DFT results

AgAlSe₂ (101) in P4₂/m, slab thickness = 4.3 Å
functional: r2SCAN meta-GGA
ionization potential: 5.77 eV